We ran r2SCAN on bismuth at the Σ9 (221)[11̄0] symmetric tilt grain boundary in fcc copper (area per solute atom of 0.77 nm²) (remark: this method missed its lab check) and found that its segregation energy from a substitutional site in bulk Cu (negative if bound) (most stable site) is -0.64 eV.